Calculated properties

With PBE0@PBE, we obtain for α-Sr₃P₂O₈ a calculated smallest direct gap of 8.395 eV.
With HSE, we obtain for SnSi3O8 in Pmm2 a calculated smallest direct gap of 5.006 eV.